According to RPBE, Ca at the Σ3 (111)[1-10] symmetric tilt grain boundary in bcc Mo (one solute atom per 0.69 nm²) (remark: the same calculation in r2SCAN missed its lab check) has a ΔE_seg for the most stable segregation site, bulk Mo substitutional reference (negative = attractive) of -1.19 eV.
At the r2SCAN with a full core hole level, an O atom (of a hydroxyl; neighbours Ga at 1.87 Å (which has 4 O), Ga at 1.96 Å (6 O); H at 0.976 Å; 0.98 Å from the defect) at interstitial H (charge +1; as a hydroxyl; nearest metals Ga at 2.4 Å, Ga at 2.5 Å, In at 3.0 Å, Ga at 3.2 Å and Ga at 3.3 Å) in non-crystalline In-Ga oxide of metal composition In:Ga = 1:2 (remark: such values missed their lab check; a learned potential made the glass; includes a lasting rearrangement of the glass) shows a chemical shift of the O K absorption edge onset vs. the same atom with the defect absent of 2.22 eV and a defect-induced shift of the same atom's O K-edge absorption centroid of 0.92 eV.
According to optB88-vdW//rev-vdW-DF2, the reaction Ir(EtCp)(chd)* + H* → Ir(chd)* + EtCpH* on Ir(211) (EtCpH: 1-ethylcyclopentadiene, chd: 1,3-cyclohexadiene) (remark: this method puts whole depositions too far uphill; an adsorbate's ring lies on the surface, and has nearly left its metal) has a ΔrE for separately adsorbed species of -1.17 eV.
At the r²SCAN level, Pt on Ta's site in B-Ta2O5 in C2/c shows a distance between Pt and its nearest neighbor O in the -5 charge state of 1.96 Å and a displacement of Pt from the lattice site in charge state -5 of 1.18 Å.
According to RPBE//rev-vdW-DF2, the reaction Ru(tmm)(CO)3* → Ru(tmm)(CO)2* + CO* on Al-terminated RuAl(100) precovered with 5.0 C2H5 per nm² (1.61 nm² cell, tmm: trimethylenemethane) (remark: DFT didn't follow the whole path; the reactant is unbound in this method, so this means little) has a forward barrier Ea,fwd, referenced to the adsorbed reactant of 4.51 eV.
According to LAK on r2SCAN geometries, the O atom (of those within 4 Å) whose 1s level changes most at an O vacancy (charge 0) in amorphous InGaZnO4 with a low mass density of 5.53 g cm⁻³ (remark: such values missed their lab check; a learned potential made the glass; some sites may ionize in a larger cell; some sites include a lasting rearrangement of the glass) has an absolute value of C_Q(¹⁷O), averaged over 32 sites of 4.06 MHz, a ¹⁷O NMR quadrupolar coupling magnitude abs(C_Q), lowest of 32 sites of 1.91 MHz, a maximum magnitude of the ¹⁷O quadrupolar coupling constant C_Q over 32 sites of 5.71 MHz, a spread (1 s.d.) in the absolute value of the nuclear quadrupole coupling constant C_Q of ¹⁷O among 32 sites of 0.89 MHz and a ¹⁷O NMR quadrupolar coupling magnitude abs(C_Q), averaged over the 5 sites with 2 O–In and 1 O–Ga bonds each of 4.48 MHz.
At the DLPNO-CCSD(T)/CBS//B3LYP-D4 plus ωB97M-V/SMD solvation level, the aqueous cleavage of the Si-Ge bond of Si(GeH3)(OH)2-GeH3 (a cluster model of SiGe) by water (3 further explicit waters, in pure water, associative path) (remark: this method missed its lab check) shows a first transition-state free energy referenced to the reactants at infinite separation (silicon–oxygen bond formation, 25 °C) of 61.9 kJ mol⁻¹, a ΔG(INT1, adduct) at 25 °C relative to separated reactants of 57.4 kJ mol⁻¹, a Gibbs free energy ΔG at 25 °C of the second transition state, in which the Si–Ge bond breaks and H is transferred, referenced to infinitely separated reactants of 83.1 kJ mol⁻¹ and a Gibbs free energy change at 25 °C from the separated reactants to the second intermediate, with the bond broken and a new group bonded to the central atom of 56.9 kJ mol⁻¹.
At the HSE06-D3(BJ)//r2SCAN+rVV10 level, a neutral Sn atom on Ga's site in clean GaN(11-20) (1.14 nm² cell) (remark: r2SCAN+rVV10 missed its lab check; its electronic state is in doubt; may include the trapping of the dopant's carrier) shows a segregation energy from the fifth atomic plane to the topmost plane (negative means favourable) of -2.09 eV, a ΔE(5→2) for segregation between atomic layers (negative if favourable) of -0.66 eV, an E_seg (atomic layer 5 → 3, negative if favorable) of -0.51 eV and a segregation energy from layer 5 to layer 4, negative if favorable of -0.17 eV.
At the level of a mean-field microkinetic model on r2SCAN+rVV10//rev-vdW-DF2 (worse than guessing on published processes), thermal ALD of NiSi on Ni/Si-terminated NiSi(111) from Ni(dmap)2, then SiCl4, then H2 (doses: 10 Pa for 2 s then 100 Pa for 10 s then 100 Pa for 10 s, with 5 s purges, dmap: 1-dimethylamino-2-propoxide) (remark: this model missed its lab check; the precursor already loosens a ligand as it lands; the model has no sink for the precursor's carbon, so any that stays limits growth; saturation is unsure, as dense layers rebuild the surface; no growth of NiSi, with solid C favoured; that may be false, as this functional puts deposition too far uphill) shows a net Ni atom uptake per ALD cycle at 200 °C of 0.014 atoms/nm².
According to r²SCAN, a Cd dopant on an Al site in RhAl in Pm-3m has a QTAIM atomic charge q(Cd) of 0.34 e, a magnetic moment on the Cd atom of 0 μB, a relaxation volume of 6.2 Å³, a shortest cadmium-rhodium distance of 2.66 Å and a shortest cadmium-aluminum distance of 2.98 Å.
According to r2SCAN on HSE06 geometries, Pt on Zn's site in wurtzite ZnO in P63mc (charge -1, spin 1/2, about Cs symmetry, nucleus: O with 4 Zn at 1.96 to 1.99 Å, 3.09 Å from the atom with the most spin) (remark: in a test radical the isotropic part was over 25% off the all-electron value) has a ¹⁷O hyperfine coupling (Axx + Ayy + Azz)/3 of -47.3 MHz and an axial component of the ¹⁷O hyperfine tensor, (A∥ − A_iso)/2 of -7.06 MHz.
According to PBE0-D3(BJ) on r2SCAN+rVV10 geometries, the reaction Y-O + HCl → Y-Cl + H-O of one molecule with one Y-O bond in non-crystalline Y2O3 (local geometry of one bond selected for a low transition state: length 2.32 Å, Y–O–Y angles involving it 96° and 131°, 6 O nearest neighbours at the attacked Y, 3 Y at the leaving O) (remark: a learned potential made the glass) has a computed band gap at Γ of the host cell before the molecule is added of 5.98 eV.
According to ωB97M-V/SMD//B3LYP-D4 with 12 explicit outer waters plus a DLPNO-CCSD(T) correction found without them, the aqueous equilibrium [WO2(HPO4)(OH)(H2O)2]⁻ + H3PO4 ⇌ [WO2(H2PO4)2(OH)(H2O)]⁻ + H2O (ligand, in any protonation state: phosphate) (remark: not checked against measurements, and ωB97M-V/SMD's mean absolute error on binding constants is 2.5 log units) has a log Keq at 25 °C of -1.4.
At the DD-PBE0 on HSE06 geometries level, a S dopant on a C site neighboring an O interstitial defect in 4H-SiC (4H polytype, charge +1, spin 1/2, on the quasi-cubic site of C, about C1 symmetry, nucleus: S with 4 Si at 2.17 to 2.30 Å, part of the defect, 5.59 Å from the atom with the most spin) (remark: this charge is never the stable one; the isotropic part lacks core polarization) shows an A_iso(³³S) of 0.61 MHz and a dipolar part T of the ³³S hyperfine tensor (A∥ = A_iso + 2T) of 0.15 MHz.
According to ωB97X-D3(BJ), the transition state of the gas-phase protolysis RuF5 + (CH3)2NNH2 → Ru(CH3N(CH3)NH)F4 + HF (doublet path) has an imag. freq. (abs. value) of 822 cm^-1, a Hirshfeld charge of the first reactant fragment of -0.64 e and a net spin population (α − β) on the first reactant moiety of 1.10.
According to HSE06+D3(BJ)//r2SCAN+rVV10, a 2-atom Mn cluster on Si(100)-(2×1), with one H on each dimer atom (lowest form found, including any reaction with the surface) (remark: the same calculation in r2SCAN+rVV10 missed its lab check; an atom lies within the surface; the lowest form lies wholly beneath the top layer; another search's cluster is lower in this method; it reacts with the surface, and a lower structure may well be missing) has an Eb/n relative to isolated adatoms (positive = attractive) of 0.25 eV and a mean adsorption energy per atom relative to free atoms (positive = exothermic) of 1.04 eV.